Relaxed structures from a DFT study of interstitial H in amorphous In-Sn oxide (In:Sn = 5:1)

They can include metastable forms and reference structures, such as a clean host or a free molecule. Learned potentials proposed many of the starting structures, and made any amorphous part.

A periodic cell (HIn50O95Sn10, charge +1), relaxed in r2SCAN:
156
Lattice="12.6309 0 0 0 12.6309 0 0 0 12.6309" pbc="T T T"
In 10.083 11.422 0.023
In 8.374 1.744 0.054
In 5.033 1.635 0.317
O 8.347 10.317 0.318
O 2.97 1.577 0.502
O 4.469 11.376 0.579
O 6.73 0.59 0.722
O 1.737 4.202 0.707
O 2.803 8.838 0.933
In 6.51 11.103 0.9
O 11.878 11.326 0.945
O 7.842 3.499 1.084
In 8.258 8.265 1.087
O 6.178 8.833 1.072
O 10.362 8.423 1.16
O 7.445 6.238 1.33
O 9.688 0.649 1.392
In 3.754 4.359 1.544
O 4.313 6.453 1.52
In 11.428 1.851 1.562
In 9.354 5.029 1.584
O 0.503 6.476 1.568
O 1.531 11.968 1.924
O 11.113 3.821 2.049
In 3.181 10.635 2.04
In 2.385 7.2 2.142
O 4.727 2.684 2.412
In 2.74 1.348 2.539
In 0.455 4.474 2.562
O 0.759 2.195 2.695
In 11.566 7.684 2.724
In 6.057 7.092 2.833
Sn 12.35 11.156 2.834
O 10.327 6.146 3.042
O 0.237 9.269 3.036
O 7.335 11.329 3.109
O 2.466 4.832 3.201
O 7.99 8.169 3.216
O 4.036 12.43 3.202
In 6.56 3.548 3.404
In 9.079 0.358 3.494
O 8.448 4.545 3.53
O 10.353 11.239 3.491
O 5.289 8.911 3.634
H 6.06 9.494 3.556
O 10.88 1.63 3.748
O 5.314 5.34 3.725
O 7.345 1.605 3.773
O 2.97 7.429 4.089
In 8.802 9.917 4.145
O 2.649 10.064 4.05
In 5.946 12.512 4.222
In 10.157 3.671 4.359
O 0.146 6.803 4.354
O 0.35 12.255 4.401
In 8.985 6.654 4.547
Sn 0.205 1.757 4.614
O 12.408 3.845 4.637
O 2.332 1.52 4.793
Sn 3.447 5.538 4.827
O 10.269 8.464 4.832
In 1.261 8.568 4.864
In 2.746 11.947 4.915
O 6.85 3.739 5.527
In 4.326 8.977 5.472
O 8.293 0.161 5.622
O 7.238 6.883 5.647
O 4.683 11.204 5.565
O 10.307 5.427 5.746
O 5.503 1.143 5.871
Sn 12.454 5.514 5.903
O 7.975 10.086 6.013
Sn 7.474 1.966 6.089
O 9.426 2.692 6.059
O 4.215 4.14 6.062
O 0.081 9.696 6.146
O 1.846 5.596 6.165
O 4.449 6.746 6.16
In 3.592 2.261 6.427
In 12.288 11.76 6.416
O 12.225 1.256 6.454
In 6.056 5.354 6.5
O 2.569 8.735 6.656
Sn 10.937 8.796 6.749
O 1.936 11.974 6.807
O 10.517 10.829 6.987
O 12.133 7.1 7.147
In 7.443 8.43 7.09
O 5.498 9.167 7.192
In 8.596 11.665 7.348
O 11.891 4.328 7.526
O 9.366 7.671 7.471
In 4.961 11.96 7.475
In 10.764 2.387 7.607
In 2.765 6.833 7.642
O 1.89 2.657 7.723
In 9.86 5.618 7.842
In 1.829 10.226 8.043
O 3.855 0.992 8.084
O 7.259 2.098 8.062
O 7.432 5.44 8.257
O 6.777 12.025 8.351
In 1.313 0.812 8.541
O 9.983 0.614 8.602
O 0.215 11.602 8.569
O 11.578 8.999 8.725
O 3.81 10.787 8.926
O 9.568 3.768 8.982
In 0.82 3.932 8.976
O 1.366 5.949 9.007
O 4.334 6.807 8.991
In 4.861 8.863 9.118
O 8.936 10.613 9.148
Sn 12.563 7.345 9.193
O 12.163 2.067 9.312
O 1.68 8.55 9.26
O 7.001 8.559 9.333
Sn 7.404 3.571 9.35
In 11.015 10.841 9.423
O 5.326 3.841 9.496
O 10.809 6.338 9.713
In 3.984 2.166 9.781
In 7.316 6.663 10.08
In 7.037 0.239 10.206
Sn 10.675 1.155 10.428
O 2.67 3.75 10.372
O 2.089 1.035 10.494
In 4.041 5.346 10.489
Sn 8.133 9.771 10.745
O 4.955 0.663 10.921
O 7.292 2.212 10.867
In 10.454 4.497 10.874
O 8.03 4.867 10.893
O 0.01 4.26 11.005
O 11.613 12.136 11.034
O 4.173 9.14 11.061
O 6.513 10.95 11.1
In 4.046 11.351 11.099
O 10.257 9.768 11.199
O 9.001 0.116 11.288
O 0.081 7.631 11.308
O 5.694 6.377 11.43
In 2.031 8.729 11.378
O 8.391 7.871 11.51
O 1.99 10.821 11.456
O 10.186 2.583 11.745
O 2.753 6.669 11.743
In 10.61 7.748 11.799
In 1.55 2.646 11.866
In 0.86 5.782 12.154
In 0.811 12.203 12.348
O 4.877 3.792 12.453
O 10.409 5.757 12.518
O 0.012 1.457 12.596
In 6.696 4.818 12.551
In 4.693 7.872 12.618

A periodic cell (HIn50O95Sn10, charge +1), relaxed in HSE06:
156
Lattice="12.6309 0 0 0 12.6309 0 0 0 12.6309" pbc="T T T"
O 0.093 1.42 0.045
In 8.398 1.754 0.027
In 10.046 11.428 0.024
In 5.11 1.71 0.348
O 8.33 10.308 0.335
O 3.061 1.781 0.605
O 4.471 11.314 0.621
O 6.753 0.575 0.668
O 1.716 4.204 0.692
In 6.508 11.097 0.944
O 7.94 3.53 0.997
O 2.811 8.782 0.951
O 11.833 11.325 0.955
In 8.272 8.256 1.086
O 10.372 8.386 1.129
O 6.175 8.783 1.093
O 7.468 6.237 1.338
O 9.691 0.671 1.395
In 11.413 1.873 1.547
In 3.741 4.277 1.485
O 4.339 6.388 1.505
In 9.393 5.036 1.57
O 0.532 6.46 1.568
O 1.513 11.916 1.888
O 11.162 3.844 2.013
In 3.159 10.568 2.049
In 2.434 7.119 2.137
O 4.99 2.832 2.326
In 2.542 1.148 2.465
In 0.488 4.45 2.559
O 0.721 2.176 2.715
In 11.613 7.65 2.657
In 6.062 7.127 2.813
Sn 12.27 11.143 2.845
O 10.321 6.18 3.029
O 0.184 9.284 3.049
O 7.238 11.313 3.125
O 2.503 4.838 3.169
O 7.997 8.194 3.211
O 3.99 12.45 3.209
In 6.608 3.603 3.419
In 9.088 0.401 3.521
O 8.492 4.535 3.505
O 10.281 11.248 3.476
H 6.009 9.541 3.576
O 10.865 1.668 3.742
O 5.279 8.914 3.671
O 7.361 1.604 3.791
O 5.375 5.449 3.838
O 2.95 7.425 4.086
O 2.626 10.076 4.052
In 8.751 9.933 4.174
In 5.907 12.552 4.208
In 10.165 3.693 4.382
O 0.131 6.821 4.359
O 0.286 12.252 4.373
In 9.015 6.696 4.542
Sn 0.174 1.752 4.629
O 12.411 3.85 4.633
O 2.282 1.483 4.802
Sn 3.463 5.549 4.816
O 10.217 8.501 4.887
In 1.251 8.574 4.854
In 2.75 11.937 4.943
O 6.87 3.742 5.516
In 4.328 8.973 5.505
O 8.335 0.182 5.647
O 4.664 11.213 5.596
O 10.318 5.448 5.747
O 7.3 6.903 5.677
O 5.508 1.145 5.863
Sn 12.461 5.527 5.899
O 4.207 4.113 6.003
Sn 7.481 1.969 6.075
O 9.431 2.709 6.054
O 1.849 5.603 6.143
O 0.06 9.689 6.132
O 7.971 10.115 6.052
O 4.438 6.734 6.185
O 12.191 1.235 6.446
In 3.557 2.262 6.418
In 6.075 5.376 6.424
In 12.296 11.745 6.431
O 2.561 8.733 6.658
Sn 10.934 8.798 6.766
O 1.906 11.955 6.81
O 10.53 10.831 7.037
O 12.124 7.1 7.149
In 7.462 8.444 7.105
O 5.505 9.136 7.206
In 8.604 11.691 7.373
O 11.908 4.324 7.507
O 9.373 7.685 7.521
In 4.974 11.981 7.491
In 10.757 2.406 7.596
In 2.767 6.824 7.632
O 1.869 2.629 7.738
In 9.868 5.636 7.839
O 7.266 2.14 8.026
O 3.861 1.007 8.074
In 1.853 10.229 8.06
O 7.396 5.442 8.251
O 6.779 12.064 8.371
O 9.952 0.646 8.578
In 1.279 0.813 8.576
O 0.226 11.591 8.595
O 11.584 8.986 8.735
O 3.827 10.782 8.941
O 9.572 3.8 8.967
In 0.821 3.935 8.967
O 1.358 5.948 8.977
O 4.286 6.817 9.022
In 4.863 8.849 9.127
Sn 12.57 7.34 9.187
O 8.931 10.638 9.176
O 12.142 2.055 9.303
Sn 7.384 3.58 9.331
O 1.665 8.562 9.27
O 6.999 8.559 9.342
In 11.013 10.812 9.427
O 5.314 3.812 9.493
O 10.832 6.331 9.705
In 3.984 2.147 9.789
In 7.315 6.66 10.066
In 7.011 0.221 10.25
Sn 10.638 1.141 10.386
O 2.673 3.733 10.369
O 2.078 1.03 10.517
In 4.065 5.318 10.493
Sn 8.127 9.763 10.746
O 7.317 2.195 10.831
In 10.464 4.486 10.854
O 8.009 4.865 10.865
O 4.929 0.656 10.962
O 0.02 4.254 10.988
O 11.588 12.143 11.019
O 4.177 9.126 11.074
O 6.516 10.933 11.11
In 4.06 11.325 11.14
O 10.243 9.771 11.209
O 9.001 0.113 11.289
O 0.084 7.617 11.302
O 5.705 6.384 11.416
In 2.047 8.699 11.372
O 8.393 7.875 11.498
O 2.001 10.793 11.5
O 10.224 2.561 11.71
O 2.75 6.648 11.737
In 10.607 7.739 11.772
In 1.553 2.639 11.863
In 0.86 5.775 12.14
In 0.738 12.141 12.303
O 4.905 3.826 12.383
O 10.408 5.75 12.481
In 6.718 4.84 12.554
In 4.698 7.841 12.619

A periodic cell (In50O95Sn10), relaxed in r2SCAN:
155
Lattice="12.6309 0 0 0 12.6309 0 0 0 12.6309" pbc="T T T"
In 8.417 1.765 0.035
In 4.674 7.795 0.019
In 10.049 11.41 0.045
O 0.109 1.356 0.062
In 5.132 1.754 0.258
O 8.302 10.318 0.32
O 6.758 0.586 0.624
O 3.094 1.837 0.653
O 1.639 4.167 0.712
O 4.433 11.329 0.675
In 6.481 11.11 0.948
O 7.976 3.559 0.986
O 2.807 8.772 0.99
O 11.845 11.218 0.98
In 8.236 8.263 1.09
O 10.341 8.416 1.117
O 6.155 8.819 1.058
O 9.728 0.621 1.342
O 7.442 6.279 1.328
In 3.695 4.231 1.484
O 4.319 6.354 1.53
In 11.457 1.828 1.585
In 9.377 5.105 1.561
O 0.48 6.441 1.571
O 1.568 11.812 1.926
O 11.063 3.785 2.091
In 2.397 7.083 2.13
O 5.108 2.899 2.272
In 3.429 10.379 2.304
In 2.581 1.025 2.457
In 0.429 4.453 2.601
O 0.775 2.147 2.712
In 11.595 7.685 2.654
In 5.95 7.36 2.906
Sn 12.362 11.123 2.87
O 10.352 6.201 3.023
O 0.215 9.242 3.093
O 7.402 11.488 3.073
O 2.483 4.8 3.182
O 7.965 8.217 3.22
O 4.022 12.352 3.278
In 9.106 0.348 3.457
In 6.609 3.727 3.457
O 8.431 4.778 3.513
O 5.017 9.15 3.509
O 10.351 11.214 3.522
O 10.955 1.548 3.747
O 8.05 2.116 3.8
O 5.364 5.565 3.9
O 2.868 7.401 4.095
In 8.741 9.931 4.18
O 2.525 10.085 4.24
In 9.972 3.535 4.266
O 0.09 6.77 4.373
O 0.357 12.238 4.433
In 5.965 12.295 4.377
In 8.964 6.667 4.537
Sn 0.213 1.761 4.644
O 12.378 3.814 4.627
O 2.329 1.5 4.826
Sn 3.434 5.554 4.828
In 1.202 8.512 4.926
O 10.189 8.482 4.9
In 2.707 11.977 5.031
O 5.608 1.464 5.352
In 4.284 8.983 5.434
O 8.092 0.141 5.556
O 7.008 3.919 5.567
O 7.236 7.035 5.701
O 4.644 11.285 5.673
O 10.252 5.389 5.774
Sn 12.394 5.469 5.899
Sn 7.533 2.061 5.977
O 7.837 10.186 6.011
O 9.521 2.609 6.068
O 4.231 4.162 6.051
O 1.813 5.558 6.159
O 4.393 6.805 6.197
O 0.046 9.677 6.216
In 3.767 2.213 6.326
In 6.039 5.468 6.441
In 12.232 11.741 6.424
O 12.301 1.244 6.516
O 2.538 8.707 6.704
Sn 10.889 8.779 6.787
O 10.442 10.827 6.945
O 1.9 11.958 6.931
O 12.085 7.068 7.152
In 7.4 8.548 7.152
O 5.393 9.287 7.261
In 8.567 11.75 7.353
O 11.982 4.249 7.517
In 10.8 2.409 7.623
In 2.724 6.788 7.65
O 9.307 7.722 7.559
In 4.957 11.648 7.666
In 9.735 5.638 7.826
O 4.207 0.945 7.91
O 2.135 2.542 7.927
O 7.287 2.12 7.957
In 1.719 10.158 8.077
O 7.424 5.452 8.245
O 6.789 12.042 8.411
O 9.979 0.571 8.552
In 1.203 0.751 8.559
O 0.108 11.552 8.589
O 11.573 8.977 8.747
O 9.559 3.754 8.954
In 0.876 3.881 8.982
O 1.339 5.907 9.013
O 4.287 6.72 9.014
O 8.885 10.515 9.089
O 3.696 10.709 9.059
Sn 12.531 7.293 9.191
In 4.752 8.756 9.173
O 12.153 2.01 9.32
Sn 7.351 3.548 9.303
O 1.653 8.486 9.296
O 6.908 8.549 9.348
O 5.283 3.779 9.429
In 10.941 10.8 9.438
In 3.88 2.1 9.609
O 10.76 6.315 9.687
In 7.313 6.651 10.064
In 6.942 0.234 10.284
Sn 10.623 1.102 10.391
O 2.652 3.698 10.422
O 2.078 0.96 10.49
In 4.067 5.25 10.543
Sn 8.075 9.771 10.74
O 7.28 2.21 10.85
In 10.428 4.468 10.839
O 4.867 0.665 10.933
O 8.007 4.844 10.861
O 12.611 4.204 10.971
O 4.14 9.086 11.126
O 6.447 10.928 11.118
O 11.57 12.114 11.062
O 10.204 9.775 11.203
In 4.003 11.307 11.205
O 8.966 0.083 11.251
O 0.04 7.59 11.307
O 5.697 6.385 11.408
In 2.01 8.653 11.426
O 1.936 10.74 11.442
O 8.372 7.87 11.484
O 10.229 2.538 11.712
O 2.709 6.6 11.77
In 10.572 7.738 11.763
In 1.556 2.582 11.876
In 0.79 5.727 12.149
O 4.868 3.873 12.334
In 0.739 12.055 12.371
O 10.47 5.739 12.483
In 6.705 4.861 12.585

A periodic cell (In50O95Sn10), relaxed in HSE06:
155
Lattice="12.6309 0 0 0 12.6309 0 0 0 12.6309" pbc="T T T"
In 8.427 1.775 0.01
In 4.678 7.801 0.015
In 10.028 11.422 0.039
O 0.154 1.342 0.101
In 5.147 1.773 0.258
O 8.308 10.311 0.35
O 6.761 0.594 0.589
O 3.121 1.823 0.676
O 1.675 4.156 0.705
O 4.457 11.286 0.695
O 8.014 3.568 0.947
O 2.814 8.764 1
In 6.498 11.119 0.953
O 11.805 11.228 1
In 8.249 8.253 1.093
O 10.351 8.374 1.097
O 6.161 8.788 1.072
O 9.728 0.646 1.339
O 7.466 6.271 1.325
In 3.724 4.239 1.487
O 4.315 6.355 1.517
In 11.458 1.832 1.584
In 9.4 5.097 1.555
O 0.513 6.415 1.569
O 1.533 11.783 1.933
O 11.11 3.795 2.068
In 2.415 7.077 2.128
O 5.161 2.942 2.253
In 3.434 10.357 2.321
In 2.539 0.977 2.434
In 0.469 4.417 2.594
In 11.63 7.65 2.611
O 0.781 2.13 2.731
In 5.956 7.378 2.897
Sn 12.324 11.114 2.885
O 10.339 6.226 3.006
O 0.17 9.243 3.11
O 7.367 11.513 3.089
O 2.505 4.791 3.179
O 7.966 8.233 3.221
O 3.984 12.345 3.285
In 9.093 0.358 3.458
In 6.634 3.746 3.454
O 8.469 4.759 3.511
O 4.99 9.132 3.527
O 10.314 11.22 3.519
O 10.952 1.565 3.738
O 8.04 2.108 3.807
O 5.371 5.595 3.894
O 2.839 7.39 4.093
In 8.731 9.934 4.2
O 2.512 10.081 4.248
In 9.991 3.534 4.277
O 0.07 6.782 4.388
O 0.317 12.228 4.434
In 5.932 12.308 4.378
In 8.986 6.674 4.531
O 12.385 3.813 4.624
Sn 0.202 1.753 4.652
Sn 3.435 5.561 4.821
O 2.305 1.474 4.854
In 1.184 8.513 4.928
O 10.153 8.492 4.944
In 2.689 11.966 5.043
O 5.608 1.455 5.361
In 4.269 8.982 5.449
O 6.988 3.911 5.545
O 8.108 0.153 5.577
O 7.271 7.021 5.707
O 4.63 11.295 5.689
O 10.26 5.401 5.788
Sn 12.396 5.473 5.902
Sn 7.536 2.064 5.964
O 4.222 4.156 6.018
O 7.844 10.191 6.029
O 9.519 2.628 6.066
O 1.814 5.572 6.145
O 4.393 6.794 6.193
O 0.036 9.671 6.226
In 3.759 2.218 6.315
In 6.048 5.471 6.404
In 12.227 11.733 6.44
O 12.277 1.232 6.507
O 2.53 8.698 6.709
Sn 10.883 8.779 6.803
O 1.882 11.949 6.936
O 10.446 10.824 6.971
In 7.4 8.542 7.138
O 12.075 7.067 7.16
O 5.396 9.264 7.252
In 8.568 11.756 7.364
O 12.015 4.235 7.502
In 10.796 2.431 7.618
In 2.727 6.781 7.636
O 9.299 7.735 7.586
In 4.956 11.676 7.674
In 9.718 5.661 7.828
O 4.198 0.963 7.899
O 7.279 2.166 7.927
O 2.124 2.542 7.937
In 1.727 10.161 8.077
O 7.396 5.457 8.241
O 6.784 12.059 8.419
O 9.957 0.61 8.543
In 1.182 0.762 8.562
O 0.108 11.552 8.602
O 11.562 8.964 8.757
O 9.561 3.794 8.94
In 0.885 3.888 8.983
O 1.336 5.916 8.991
O 4.257 6.741 9.023
O 8.894 10.558 9.122
O 3.713 10.708 9.057
Sn 12.532 7.291 9.19
In 4.762 8.762 9.168
O 12.139 2.008 9.312
Sn 7.336 3.556 9.293
O 1.624 8.513 9.307
O 6.913 8.551 9.342
O 5.275 3.767 9.444
In 10.952 10.779 9.454
In 3.871 2.097 9.605
O 10.774 6.314 9.682
In 7.298 6.654 10.059
In 6.938 0.219 10.302
Sn 10.613 1.091 10.368
O 2.662 3.708 10.433
O 2.085 0.992 10.466
In 4.08 5.25 10.534
Sn 8.085 9.762 10.736
O 7.299 2.194 10.815
In 10.453 4.462 10.819
O 7.971 4.845 10.836
O 4.86 0.649 10.938
O 12.628 4.213 10.966
O 4.141 9.089 11.122
O 6.477 10.916 11.13
O 11.562 12.118 11.063
O 10.197 9.769 11.214
In 4.006 11.297 11.229
O 8.973 0.086 11.258
O 0.045 7.571 11.308
O 5.692 6.389 11.407
In 2.015 8.655 11.414
O 8.369 7.875 11.471
O 1.945 10.745 11.484
O 10.237 2.531 11.669
In 10.572 7.72 11.749
O 2.715 6.612 11.757
In 1.586 2.565 11.883
In 0.83 5.716 12.136
O 4.894 3.876 12.342
In 0.703 12.023 12.399
O 10.432 5.726 12.452
In 6.724 4.872 12.58

A periodic cell (HIn50O95Sn10, charge +1), relaxed in r2SCAN:
156
Lattice="12.6309 0 0 0 12.6309 0 0 0 12.6309" pbc="T T T"
O 0.072 1.458 0.047
In 6.72 5.007 0.032
In 8.283 1.782 0.123
In 4.678 7.87 0.059
In 9.981 11.494 0.066
O 8.228 10.407 0.268
O 4.204 11.489 0.393
In 6.268 11.169 0.528
O 6.538 0.66 0.559
O 3.271 1.939 0.669
O 1.698 4.164 0.751
O 2.837 8.744 1.034
O 11.797 11.375 0.986
In 8.189 8.407 1.127
O 6.09 8.996 1.088
O 7.801 3.585 1.199
O 10.32 8.486 1.182
O 9.655 0.68 1.383
O 7.478 6.374 1.415
In 11.431 1.852 1.585
In 3.728 4.084 1.636
O 0.524 6.45 1.6
O 4.468 6.392 1.623
In 9.343 5.147 1.652
O 1.559 11.907 1.871
O 11.019 3.803 2.138
In 3.225 10.516 2.09
In 2.489 7.029 2.181
In 2.767 1.027 2.443
In 0.434 4.446 2.599
In 11.638 7.696 2.643
O 0.84 2.186 2.674
Sn 12.401 11.158 2.84
O 0.248 9.269 3.039
O 4.76 2.842 3.075
O 10.421 6.185 3.053
In 6.034 7.362 3.065
O 2.482 4.928 3.183
O 8.06 8.24 3.241
O 7.692 11.444 3.171
O 4.116 12.15 3.223
In 6.705 3.648 3.382
In 9.184 0.346 3.551
O 10.507 11.251 3.591
O 8.396 4.833 3.706
O 11.02 1.596 3.771
O 5.399 9.24 3.841
O 8.201 2.187 3.908
O 5.419 5.526 4.067
O 2.551 10.034 4.115
O 3.05 7.431 4.161
In 8.913 9.951 4.172
In 10.043 3.571 4.305
In 5.974 11.412 4.324
O 0.175 6.8 4.372
O 0.415 12.234 4.44
O 2.482 1.365 4.616
Sn 0.306 1.753 4.591
In 9.076 6.747 4.557
O 12.459 3.829 4.651
Sn 3.423 5.551 4.883
In 1.235 8.543 4.891
O 10.309 8.514 4.908
In 2.66 11.887 5.019
O 6.136 0.72 5.284
In 4.522 2.03 5.286
In 4.269 8.903 5.515
O 6.355 3.447 5.625
O 7.293 7.041 5.641
O 8.933 0.358 5.761
O 10.356 5.494 5.755
O 4.479 11.11 5.795
O 3.596 3.767 5.906
Sn 12.439 5.499 5.912
O 7.734 10.278 5.896
Sn 7.684 1.923 6.021
O 1.816 5.601 6.243
O 9.364 3.091 6.256
In 6.246 5.419 6.331
O 0.12 9.703 6.259
H 2.794 3.6 6.432
O 4.419 6.434 6.412
In 12.181 11.774 6.398
O 12.295 1.284 6.464
O 2.543 8.625 6.687
Sn 10.955 8.758 6.829
O 10.456 10.752 6.945
O 1.876 11.986 6.952
In 7.438 8.579 7.102
O 12.155 7.082 7.191
O 4.295 1.293 7.333
O 5.421 9.017 7.265
In 8.598 11.703 7.328
O 11.909 4.273 7.545
O 9.322 7.707 7.494
In 10.77 2.365 7.583
In 4.824 11.972 7.612
In 9.805 5.551 7.814
In 2.728 6.795 7.787
In 1.67 10.126 7.995
O 7.29 2.042 8.051
O 1.999 2.525 8.144
O 7.538 5.407 8.196
O 6.736 11.959 8.263
O 9.938 0.614 8.567
O 0.062 11.546 8.582
In 1.133 0.713 8.682
O 11.542 8.953 8.812
In 3.961 2.4 9.044
O 3.655 10.802 8.954
O 9.557 3.665 9.086
In 0.73 3.875 9.089
O 1.328 5.859 9.132
O 8.903 10.603 9.118
O 4.237 6.844 9.188
Sn 12.509 7.266 9.238
O 1.632 8.453 9.245
In 4.825 8.888 9.228
Sn 7.396 3.563 9.33
O 12.095 2.013 9.364
O 5.344 3.966 9.377
O 6.985 8.572 9.352
In 10.953 10.808 9.481
O 10.742 6.259 9.676
In 6.98 0.278 10.058
In 7.318 6.671 10.058
O 4.755 0.752 10.407
Sn 10.5 1.2 10.409
O 2.802 3.6 10.502
In 4.051 5.311 10.625
O 1.937 0.628 10.728
Sn 8.099 9.788 10.733
O 7.063 2.245 10.926
In 10.404 4.497 10.922
O 7.968 4.87 10.904
O 6.473 10.989 10.974
In 3.565 11.542 10.993
O 12.594 4.19 11.074
O 4.099 9.18 11.137
O 11.434 12.198 11.069
O 10.199 9.806 11.245
O 8.849 0.192 11.251
O 0.017 7.549 11.337
In 2.018 8.599 11.38
O 1.677 10.611 11.417
O 5.71 6.447 11.453
O 8.361 7.895 11.534
O 10.096 2.587 11.806
In 10.561 7.783 11.849
In 1.647 2.553 11.933
O 2.726 6.602 11.864
In 5.102 1.801 12.239
In 0.812 5.718 12.206
In 0.632 12.132 12.258
O 4.952 3.917 12.542
O 10.395 5.777 12.548

A periodic cell (HIn50O95Sn10, charge +1), relaxed in r2SCAN:
156
Lattice="12.6309 0 0 0 12.6309 0 0 0 12.6309" pbc="T T T"
O 0.059 1.453 0.035
In 6.716 5.002 0.034
In 9.984 11.484 0.038
In 8.283 1.766 0.118
In 4.681 7.862 0.079
O 8.229 10.403 0.265
O 4.198 11.489 0.412
In 6.264 11.164 0.525
O 6.535 0.653 0.567
O 3.269 1.925 0.662
O 1.694 4.149 0.741
O 11.772 11.44 1.029
In 8.187 8.402 1.131
O 2.846 8.739 1.061
O 6.099 8.998 1.088
O 7.797 3.572 1.194
O 10.323 8.506 1.172
O 9.649 0.669 1.395
O 7.48 6.366 1.419
In 11.439 1.821 1.595
In 3.726 4.076 1.63
In 9.346 5.128 1.641
O 0.522 6.436 1.598
O 4.47 6.377 1.629
O 1.569 11.892 1.89
O 11.02 3.779 2.143
In 3.251 10.497 2.125
In 2.487 7.02 2.186
In 2.797 1.008 2.445
In 0.438 4.426 2.584
In 11.642 7.686 2.621
O 0.859 2.169 2.673
Sn 12.438 11.163 2.859
O 10.42 6.182 3.033
O 0.248 9.263 3.026
O 4.772 2.831 3.061
In 6.035 7.349 3.086
O 2.478 4.925 3.175
O 8.061 8.24 3.244
O 7.736 11.428 3.186
O 4.125 12.139 3.243
In 6.719 3.631 3.373
In 9.199 0.338 3.558
O 8.407 4.816 3.695
O 11.05 1.569 3.781
O 5.367 9.234 3.817
O 10.588 11.272 3.765
O 8.236 2.181 3.912
O 5.409 5.512 4.071
O 2.534 10.039 4.15
O 3.034 7.429 4.17
In 8.929 9.941 4.188
In 10.06 3.558 4.298
O 0.16 6.802 4.371
In 6.007 11.391 4.353
In 9.075 6.729 4.539
O 0.458 12.224 4.487
O 2.497 1.355 4.628
Sn 0.342 1.755 4.598
O 12.467 3.821 4.648
Sn 3.408 5.546 4.884
In 1.205 8.546 4.898
O 10.306 8.492 4.902
In 2.665 11.886 5.063
O 6.177 0.73 5.232
In 4.554 2.032 5.271
In 4.239 8.92 5.508
O 6.377 3.441 5.618
O 7.283 7.016 5.61
O 8.959 0.335 5.79
O 10.356 5.493 5.751
O 4.51 11.102 5.803
O 3.579 3.751 5.863
Sn 12.437 5.497 5.911
O 7.662 10.254 5.862
Sn 7.704 1.917 6.021
O 1.806 5.601 6.247
O 0.068 9.765 6.224
O 9.387 3.078 6.251
In 6.23 5.405 6.328
In 11.898 11.785 6.255
H 2.807 3.571 6.427
O 4.4 6.399 6.427
O 12.3 1.251 6.46
O 2.5 8.633 6.682
Sn 10.935 8.732 6.825
O 10.312 10.686 6.943
In 7.403 8.541 7.08
O 2.209 12.026 7.124
O 12.159 7.094 7.185
O 4.399 1.383 7.327
O 5.387 8.922 7.257
In 8.454 11.676 7.319
O 11.907 4.274 7.542
O 9.297 7.693 7.487
In 10.775 2.358 7.595
In 4.628 12.006 7.647
In 9.794 5.537 7.81
In 2.719 6.808 7.788
In 1.609 10.148 7.966
O 7.34 2.021 8.057
O 1.999 2.538 8.118
O 7.532 5.397 8.191
O 6.602 11.95 8.241
O 12.623 11.586 8.393
O 9.963 0.59 8.573
In 1.12 0.712 8.616
O 11.525 8.976 8.796
In 3.951 2.419 9.044
O 3.662 10.735 9.027
O 9.559 3.667 9.084
In 0.737 3.883 9.084
O 1.312 5.876 9.13
O 8.835 10.684 9.146
O 4.209 6.85 9.205
Sn 12.496 7.284 9.239
O 1.6 8.482 9.239
In 4.828 8.889 9.242
Sn 7.394 3.551 9.332
O 6.987 8.567 9.347
O 12.102 2.02 9.36
O 5.35 3.971 9.387
In 10.908 10.851 9.412
O 10.73 6.272 9.67
In 6.962 0.257 10.028
In 7.315 6.663 10.057
O 4.732 0.752 10.404
Sn 10.513 1.2 10.413
O 2.786 3.609 10.492
In 4.048 5.314 10.633
O 1.909 0.616 10.7
Sn 8.085 9.783 10.739
O 7.058 2.221 10.917
In 10.404 4.5 10.917
O 7.967 4.861 10.904
O 6.46 10.986 10.981
In 3.554 11.534 11.016
O 11.45 12.177 11.036
O 12.586 4.192 11.065
O 4.1 9.154 11.167
O 10.188 9.808 11.205
O 8.857 0.192 11.254
O 0.009 7.551 11.337
In 2.024 8.59 11.369
O 1.666 10.599 11.441
O 5.711 6.443 11.456
O 8.354 7.888 11.536
O 10.092 2.587 11.802
In 10.553 7.789 11.838
In 1.646 2.537 11.919
O 2.715 6.595 11.876
In 5.105 1.792 12.232
In 0.804 5.713 12.201
In 0.623 12.128 12.256
O 4.948 3.911 12.535
O 10.396 5.78 12.545
